DFT-LDA run on orthorhombic scandium gallium aluminum phosphide (Sc₃Ga₂Al₃P₈) in Cmm2, -1.6% biaxial strain in the (001) plane finished: CBM effective mass = 0.32 m_0
vdW-DF-cx run on monoclinic magnesium cadmium zinc telluride (Mg₂CdZnTe₄) in Cm finished: CBM effective mass = 0.11 m_0
DFT-LDA run on Li2Ga2Se3Te in C2 finished: CBM effective mass = 0.22 m_0
r2SCAN+D3(BJ) run on triclinic C₂₂H₈S₆ in P1̄, at 0.5 GPa (remark: doubtful: two programs disagree under rVV10) finished: CBM effective mass = 7.54 m_0
r2SCAN meta-GGA run on monoclinic yttrium hafnium zirconium oxide (Y₄Hf₃Zr₃O₁₈) in Cm (remark: doubtful) finished: CBM effective mass = 0.98 m_0
GLLB-SC run on orthorhombic sodium sulfide (NaS) in Cmce, +1.5% shear strain between [100] and [010] finished: CBM effective mass = 0.83 m_0
HSE06 hybrid DFT run on Sr2AlNbO6 in Fm-3m, +1.5% biaxial strain in the (111) plane (remark: doubtful: the result may have an error that comes from the set-up or the analysis) finished: CBM effective mass = 0.90 m_0
r2SCAN+rVV10 run on PbAg2C2O6 in P-3 finished: CBM effective mass = 1.27 m_0
DFT-LDA run on rhombohedral aluminum gallium magnesium oxide (AlGaMgO₄) in R3m finished: CBM effective mass = 0.31 m_0
mBJ run on rhombohedral Zn₅S₃Se₂ in R3m, -0.75% uniaxial strain along [0001] finished: CBM effective mass = 0.24 m_0
r2SCAN+D3(BJ) run on rhombohedral C₅N₄ in R3c, at 2 GPa finished: CBM effective mass = 1.72 m_0
r2SCAN+rVV10 run on Rh2I5Br in Cm finished: CBM effective mass = 0.88 m_0
TASK run on CdZnTe2 in P-4m2, +3% uniaxial strain along [110] finished: CBM effective mass = 0.14 m_0
GFN1-xTB (tight binding) run on SiC in P3m1, +1% uniaxial strain along [1-100] finished: CBM effective mass = 0.61 m_0 [experiment: unstrained SiC (alpha, wurtzite, P63mc): electron mass 0.6 m_e (300 K)]
mTASK run on rhombohedral SiCl₃ in R3̄ finished: CBM effective mass = 2.82 m_0
r2SCAN meta-GGA run on tetragonal CsNa₂SbSe₄ in I4̄2m, +1.6% uniaxial strain along [100] finished: CBM effective mass = 0.81 m_0
DFT (PBEsol) run on monoclinic Ga₂Si₂O₇ in C2/m finished: CBM effective mass = 0.38 m_0
MS2 run on Cs2AuP in Cmcm finished: CBM effective mass = 0.43 m_0
DFT (PBEsol) run on monoclinic GeSi₁₃ in Cm, +0.8% uniaxial strain along [010] finished: CBM effective mass = 0.26 m_0
DFT (PBEsol) run on hexagonal titanium oxide (TiO₂) in P6₃/mmc finished: CBM effective mass = 0.99 m_0 [experiment: TiO2 (anatase, I41/amd): electron mass 1 m_e (approximate)]
WC run on rhombohedral NaSc₂SbO₆ in R3 finished: CBM effective mass = 0.65 m_0
r2SCAN+D3(BJ) run on orthorhombic cesium gold antimonide (Cs₂AuSb) in Cmcm finished: CBM effective mass = 0.48 m_0
r2SCAN meta-GGA run on Y3TaO7 in Cmcm, +4.5% shear strain between [001] and [100] (remark: doubtful) finished: CBM effective mass = 1.00 m_0
DFT (PBEsol) run on double perovskite Sr2AlTaO6 in Fm-3m finished: CBM effective mass = 0.76 m_0